Calculated properties

- a-Ga-Zn-O (cation ratio Ga:Zn = 2:1), O atom (neighbours Ga at 1.99 Å (which has 6 O), Ga at 2.01 Å (4 O), Zn at 2.08 Å (4 O), Ga at 2.17 Å (5 O); 2.62 Å from the defect) at an O vacancy (charge +1; the missing O was bonded to 2 Ga and 1 Zn; nearest metals Ga at 1.7 Å, Ga at 1.8 Å, Zn at 2.1 Å, Zn at 3.1 Å and Ga at 3.3 Å): LAK on r2SCAN geometries (remark: not checked against measurements; a learned potential made the glass; this form is never the stable one in HSE06) ¹⁷O Fermi contact term -89.0 MHz, ¹⁷O hyperfine principal value (smallest in magnitude) -71.0 MHz, oxygen-17 principal hyperfine parameter A of intermediate magnitude -71.0 MHz, largest-magnitude principal value of the ¹⁷O hyperfine tensor -124 MHz
- a-In–Ga–Zn–O with cation ratio In:Ga:Zn = 1:1:2, O atom (neighbours Zn at 1.95 Å (which has 4 O), In at 2.16 Å (5 O), In at 2.17 Å (5 O); 3.26 Å from the defect) at an O vacancy with one H 3.6 Å away (charge 0; as H on metal; the missing O was bonded to 1 In, 1 Ga and 2 Zn; the metals nearest to the vacant site are In at 2.0 Å, In at 2.0 Å, Zn at 2.1 Å, Ga at 2.6 Å and Zn at 3.3 Å): HSE06 on r2SCAN geometries (remark: not checked against measurements; a learned potential made the glass; it may ionize in a larger cell; this form is never the stable one in HSE06) ¹⁷O Fermi contact term -89.0 MHz, ¹⁷O hyperfine principal value (smallest in magnitude) -81.0 MHz, oxygen-17 principal hyperfine parameter A of intermediate magnitude -81.0 MHz, largest-magnitude principal value of the ¹⁷O hyperfine tensor -106 MHz
- a-In-Ga-O (cation ratio In:Ga = 1:1), O atom (neighbours Ga at 1.82 Å (which has 4 O), Ga at 1.87 Å (4 O), In at 2.14 Å (5 O); 2.8 Å from the defect) at an O vacancy (charge +1; the missing O was bonded to 1 In and 2 Ga; nearest metals Ga at 1.6 Å, In at 2.1 Å, Ga at 2.8 Å, In at 3.4 Å and Ga at 3.5 Å): HSE06 on r2SCAN geometries (remark: not checked against measurements; a learned potential made the glass) ¹⁷O Fermi contact term -48.0 MHz, ¹⁷O hyperfine principal value (smallest in magnitude) -41.0 MHz, oxygen-17 principal hyperfine parameter A of intermediate magnitude -41.3 MHz, largest-magnitude principal value of the ¹⁷O hyperfine tensor -61.8 MHz
- amorphous Ga-Zn oxide (Ga:Zn = 5:1), O atom (neighbours Ga at 1.88 Å (which has 3 O), Ga at 1.91 Å (4 O), Ga at 2.04 Å (4 O); 2.8 Å from the defect) at an O vacancy holding one H (charge 0; as H on metal; the missing O was bonded to 2 Ga and 1 Zn; nearest metals Ga at 1.8 Å, Zn at 2.0 Å, Ga at 2.2 Å, Ga at 2.6 Å and Ga at 2.8 Å): LAK on r2SCAN geometries (remark: not checked against measurements; a learned potential made the glass; it may ionize in a larger cell; this form is never the stable one in HSE06) ¹⁷O Fermi contact term -129 MHz, ¹⁷O hyperfine principal value (smallest in magnitude) -116 MHz, oxygen-17 principal hyperfine parameter A of intermediate magnitude -116 MHz, largest-magnitude principal value of the ¹⁷O hyperfine tensor -155 MHz